{"compound": "ZrPtS4", "space_group": "C2/m", "method": "r2SCAN+D3(BJ)", "cell parameter a [Å]": 6.232, "lattice constant b [Å]": 3.600, "unit cell dimension c [Å]": 11.02, "calculated density [g/cm3]": 5.567, "average nearest-neighbor distance [Å]": 2.473, "mean nearest-neighbour (NN) distance of zirconium for a coordination number of 6 [Å]": 2.548}
{"compound": "Hf2MoPt", "space_group": "Fm-3m", "method": "PET-OMAD-S (machine-learned potential)", "bulk modulus [GPa]": 178}
{"compound": "RbSrSb", "space_group": "P4/nmm", "method": "WC", "volume [A^3/atom]": 44.4}
{"compound": "CuAu-ordered AgInSe2", "method": "r2SCAN+D3(BJ)-ATM", "formation energy from the elements [eV/atom]": -0.51, "lab value": "AgInSe2 (I-42d): formation enthalpy = -241.8 kJ/mol"}
{"compound": "Pb4P2IBr", "space_group": "P2/m", "method": "r²SCAN", "formation energy from the elements [eV/atom]": -0.45}
{"compound": "Cd6MgTe7", "space_group": "R3m", "method": "PBEsol", "directional harmonic mean hole mass ⟨1/mh*⟩⁻¹ [m_e]": 0.187, "Voigt–Reuss–Hill shear modulus [GPa]": 13.75, "Hill Young's modulus EH [GPa]": 37.05, "C11 [GPa]": 62.89, "C12 [GPa]": 31.49}
{"compound": "Al4CS4", "space_group": "Cmc2_1", "method": "PBEsol", "average electron effective mass [m_e]": 0.32}
{"compound": "HgZn2Te3", "space_group": "Imm2", "method": "HSE06", "cell parameter a [Å]": 4.434, "lattice constant b [Å]": 13.31, "unit cell dimension c [Å]": 6.294, "calculated density [g/cm3]": 6.386, "average nearest-neighbor distance [Å]": 2.688}
{"compound": "In3GaAlN5", "space_group": "R3m", "system": "(10-10) biaxial strain, ε = +3%", "method": "B3LYP", "computed bandgap energy [eV]": 1.22}
{"compound": "SrGaInS4", "space_group": "P4/nbm", "method": "r²SCAN", "computed min. direct gap [eV]": 3.167}
{"compound": "BaPbO3", "space_group": "R3m", "method": "PBEsol", "calculated density [g/cm3]": 8.287, "average nearest-neighbor distance [Å]": 2.314, "cell parameter a [Å]": 6.060, "unit cell dimension c [Å]": 7.420, "average nearest-neighbor distance at the 6-coordinate Pb site [Å]": 2.142, "lab value": "BaPbO3 (perovskite type): density = 8.352 g/cm³ (X-ray cell volume)"}
{"compound": "Ge6SSe3Te2", "space_group": "Pmm2", "method": "r²SCAN", "remark": "doubtful", "unit cell dimension c [Å]": 12.96}
{"compound": "Na2In3Br2Cl3", "space_group": "Cm", "method": "PBEsol", "relative permittivity εr (electronic contribution, averaged over directions)": 4.738, "zero-frequency electronic refractive index (directional average)": 2.177}
{"compound": "ZrV3C4", "space_group": "Pm-3m", "system": "in the unit cell of TaV3C4", "method": "r2SCAN-L", "mean density of states in a window of roughly ±0.2 eV centred on EF [states/eV per atom]": 0.547}
{"compound": "IrCuGaAl", "space_group": "Cmme", "method": "r²SCAN", "λe-ph": 0.188, "mean free path of electrons at 300 K [nm]": 44.40}
{"compound": "MgNiO2", "space_group": "I4_1/amd", "system": "(001) biaxial strain, ε = +2%", "method": "HSE06", "remark": "not the ground state", "(001) out-of-plane strain [%]": -1.221}
{"compound": "NiSnO2", "space_group": "P6_3/mmc", "method": "HISS", "remark": "not the ground state", "softest optical mode frequency at q = 0 (negative if unstable) [cm⁻¹]": 28.49}
{"compound": "CsBiTe2", "space_group": "R3m", "method": "r²SCAN", "average electron effective mass [m_e]": 0.17}
{"compound": "SrHfNiAs2", "space_group": "I-4m2", "method": "r²SCAN", "volume [A^3/atom]": 21.7}
{"compound": "HgZn3Se3Te", "space_group": "P3m1", "method": "PBEsol", "remark": "without LO-TO splitting", "highest phonon wavenumber at q = 0 (without LO–TO splitting) [cm⁻¹]": 225}
{"compound": "RbLiZnS2", "space_group": "I-4m2", "method": "PBEsol", "softest optical mode frequency at q = 0 (negative if unstable) [cm⁻¹]": 68.89, "directionally averaged lattice thermal conductivity κL at 300 K [W/mK]": 2.655, "basal-plane (⊥ c) lattice thermal conductivity at T = 300 K [W/mK]": 3.242, "c-axis κ_lat at 300 K [W/mK]": 1.482, "average lattice thermal conductivity of the isotopically pure crystal at 300 K [W/mK]": 2.703}
{"compound": "Ag2Au", "space_group": "Cmcm", "system": "in the unit cell of Ag2In", "method": "r2SCAN+rVV10", "mean density of states in a window of roughly ±0.2 eV centred on EF [states/eV per atom]": 0.278}
{"compound": "WPtCd", "space_group": "P4/nmm", "system": "(001) biaxial strain, ε = +3%", "method": "HSE06", "volume [A^3/atom]": 17.4}
{"compound": "ScBiO4", "space_group": "Cmmm", "method": "PET-OMAD-S (machine-learned potential)", "softest optical mode frequency at q = 0 (negative if unstable) [cm⁻¹]": 80.16, "directionally averaged lattice thermal conductivity κL at 300 K [W/mK]": 18.70, "average lattice thermal conductivity of the isotopically pure crystal at 300 K [W/mK]": 18.71}